First-principles data

According to r²SCAN, Ti substitutionals on Si sites at the (113) TB in C54 TiSi$_{2}$ (coverage of 2.79 solute atoms per nm², with c the longest axis and a the shortest) has a smallest distance between an titanium atom and any silicon atom of 2.68 angstrom, a minimum Ti-Ti distance of 2.79 angstrom, a net atomic charge of the Ti solute from Bader analysis of 1.12 e and a change in grain boundary normal expansion with respect to the clean boundary of 0.11 angstrom.